Simulation summary

[r2SCAN with semicore states] Ga-Zn-O in the amorphous phase (Ga:Zn at. ratio 1:1), Zn atom (bonded to 4 O at 1.85 to 2.41 Å), defect-free, quenched sample 8 (remark: such values missed their lab check; a learned potential made the glass): C_Q(⁶⁷Zn) = 42.5 MHz
[r2SCAN] Ga-Zn-O in the amorphous phase (Ga:Zn at. ratio 1:5), Zn atom (bonded to 4 O; 3.98 Å from the defect) at an O vacancy holding two H (charge 0; as two H on metals; the missing O was bonded to 1 Ga and 3 Zn; nearest metals Zn at 1.6 Å, Ga at 2.0 Å, Zn at 2.2 Å, Zn at 2.3 Å and Ga at 3.3 Å) (remark: such values missed their lab check; a learned potential made the glass): C_Q(⁶⁷Zn) = 26.9 MHz, asymmetry parameter of the nuclear quadrupole interaction = 0.70
[HSE06 on r2SCAN geometries] amorphous In-Ga-Zn oxide (In:Ga:Zn = 1:3:6), Zn atom (bonded to 4 O; 3.72 Å from the defect) at an O vacancy holding one H (charge -1; as H on metal; the missing O was bonded to 1 Ga and 3 Zn; nearest metals Zn at 1.5 Å, Ga at 1.7 Å, Zn at 2.0 Å, Zn at 2.3 Å and Ga at 3.5 Å) (remark: such values missed their lab check; a learned potential made the glass; metals trap two of the electrons, and in HSE06 such forms are almost never as stable as charge +1): C_Q(⁶⁷Zn) = 25.8 MHz
[LAK on r2SCAN geometries] amorphous multicomponent oxide with In, Ga and Zn cations in a mole ratio of 1:1:4, Zn atom (bonded to 4 O; 3.11 Å from the defect) at interstitial H (charge +1; as a hydroxyl; nearest metals Zn at 2.3 Å, Ga at 2.4 Å, Zn at 2.5 Å, Ga at 2.6 Å and Zn at 3.1 Å) (remark: such values missed their lab check; a learned potential made the glass; includes a lasting rearrangement of the glass; the sign means little, as η is near 1): C_Q(⁶⁷Zn) = 6.5 MHz
[r2SCAN with semicore states] amorphous In-Zn oxide (In:Zn = 1:2), Zn atom (bonded to 4 O at 1.92 to 2.12 Å), defect-free, quenched sample 4 (remark: such values missed their lab check; a learned potential made the glass): C_Q(⁶⁷Zn) = -24.7 MHz
[r2SCAN] Ga-Zn-O in the amorphous phase (Ga:Zn at. ratio 2:1), Zn atom (bonded to 4 O; to 3 O without the defect; 3.70 Å from the defect) at an O vacancy holding one H (charge -1; as H on metal; the missing O was bonded to 2 Ga and 1 Zn; nearest metals Ga at 1.8 Å, Ga at 1.9 Å, Ga at 3.1 Å, Ga at 3.1 Å and Zn at 3.3 Å) (remark: such values missed their lab check; a learned potential made the glass; metals trap two of the electrons): C_Q(⁶⁷Zn) = 8.4 MHz, asymmetry parameter of the nuclear quadrupole interaction = 0.71
[HSE06 on r2SCAN geometries] amorphous In-Ga-Zn oxide (In:Ga:Zn = 2:1:3), Zn atom (bonded to 4 O; 3.95 Å from the defect) at an O vacancy holding one H (charge +1; as H on metal; the missing O was bonded to 3 In; nearest metals In at 2.1 Å, In at 2.2 Å, In at 2.6 Å, Ga at 2.7 Å and Ga at 3.2 Å) (remark: such values missed their lab check; a learned potential made the glass): C_Q(⁶⁷Zn) = 12.8 MHz
[r2SCAN] In-Zn-O in the amorphous phase (In:Zn at. ratio 2:1), Zn atom (bonded to 4 O; 3.43 Å from the defect) at interstitial H (charge -1; as H on metal; nearest metals Zn at 1.7 Å, In at 1.9 Å, Zn at 2.8 Å, Zn at 3.0 Å and Zn at 3.4 Å) (remark: such values missed their lab check; a learned potential made the glass; usually not the lowest form at this charge; includes a lasting rearrangement of the glass): C_Q(⁶⁷Zn) = 14.0 MHz, asymmetry parameter of the nuclear quadrupole interaction = 0.75
[HSE06 on r2SCAN geometries] Ga-Zn-O in the amorphous phase (Ga:Zn at. ratio 1:2), Zn atom (bonded to 4 O; 3.97 Å from the defect) at an O vacancy (charge 0; the missing O was bonded to 1 Ga and 2 Zn; nearest metals Zn at 1.3 Å, Ga at 1.6 Å, Zn at 1.7 Å, Zn at 3.4 Å and Ga at 3.5 Å) (remark: such values missed their lab check; a learned potential made the glass): C_Q(⁶⁷Zn) = 15.4 MHz
[LAK on r2SCAN geometries] In-Zn-O in the amorphous phase (In:Zn at. ratio 1:5), Zn atom (bonded to 4 O at 1.92 to 2.00 Å) (the 3rd highest in coupling of 3 such), defect-free, quenched sample 6 (remark: such values missed their lab check; a learned potential made the glass): C_Q(⁶⁷Zn) = -15.3 MHz
[LAK on r2SCAN geometries] amorphous multicomponent oxide with In, Ga and Zn cations in a mole ratio of 5:1:6, Zn atom (bonded to 4 O at 1.91 to 2.01 Å) (the higher in coupling of 2 such), defect-free, quenched sample 7 (remark: such values missed their lab check; a learned potential made the glass): C_Q(⁶⁷Zn) = 21.5 MHz
[LAK on r2SCAN geometries] In-Zn-O in the amorphous phase (In:Zn at. ratio 1:3), Zn atom (bonded to 4 O; 2.46 Å from the defect) at interstitial H (charge +1; as a hydroxyl; nearest metals Zn at 2.3 Å, Zn at 2.5 Å, Zn at 2.5 Å, Zn at 2.5 Å and In at 2.6 Å) (remark: such values missed their lab check; a learned potential made the glass): C_Q(⁶⁷Zn) = 52.3 MHz